ordered Hg0.5Zn0.5O [I41/amd] by PBEsol → density of electronic states g(E) within roughly 0.2 eV on either side of the Fermi level 0.139 states/eV per atom
2H-WSe2, strained +2.25% in shear between [1-100] and [11-20] by DD-RSH-CAM → median of the optical transition energies 4.814 eV
Ge1 Ni2 S4 [Fd-3m], (001) plane strained biaxially by +1.5% by vdW-DF3-opt1 → cell volume per atom 16.7 Å³/atom
Ba4 Ni1 [Pm-3m] by HISS → density of electronic states g(E) within roughly 0.2 eV on either side of the Fermi level 0.726 states/eV per atom, Voigt–Reuss–Hill shear modulus 8.17 GPa, isotropic Young's modulus in the Voigt–Reuss–Hill (VRH) scheme 20.32 GPa, elastic tensor component C11 21.58 GPa, elastic tensor component C12 8.97 GPa, elastic tensor component C44 9.72 GPa
Fe7 Ni2 [P-3m1], (0001) plane strained biaxially by +3.6% by LDA → density of electronic states g(E) within roughly 0.2 eV on either side of the Fermi level 1.120 states/eV per atom, spin polarisation of the electronic states near the Fermi level -64.77 %, largest local magnetic moment (spin contribution) 2.666 Bohr magnetons
Mo1 O2 Si1 [P3m1], 1 GPa by HSE06 → calculated E_gap 0.00 eV
C6 Cs2 Li1 N6 Ru1 [Fm-3m] by SevenNet-0 (machine-learned potential) → heat of formation -0.29 eV per atom
Hf2InP [P63/mmc], +0.75% biaxial strain in the (0001) plane by PBEsol → calculated E_gap 0.00 eV
As1 Ba1 K1 [F-43m] by LDA → cell volume per atom 36.6 Å³/atom
Bi1 Br6 Ca1 Cs1 [P312] by HSE06 → calculated E_gap 4.50 eV
Cu1 Fe2 In1 S4 [I-42m] by MACE-MPA-0 (machine-learned potential) → cell volume per atom 20.2 Å³/atom
Bi3 Mo4 N12 Y1 [C2] by HSE06 → a-axis lattice constant 10.88 angstrom, unit-cell edge length b 9.866 angstrom, lattice constant c 6.179 angstrom, calculated density 6.682 g/cm3, mean nearest-neighbor separation 1.909 angstrom, conventional unit-cell parameter β 108.1 °
Sc2Au2Cd3 [R-3m], -2.4% biaxial strain in the (0001) plane by r²SCAN → calculated E_gap 0.00 eV
Hf5In2N3 [R-3m] by vdW-DF2 → density of electronic states g(E) within roughly 0.2 eV on either side of the Fermi level 0.367 states/eV per atom
Cu1 Ge1 Mn2 [P4/mmm], all spins aligned parallel by SCAN+rVV10 → largest local magnetic moment (spin contribution) 3.052 Bohr magnetons
Ba2 P3 Pd3 [Immm] by r²SCAN → cell volume per atom 20.8 Å³/atom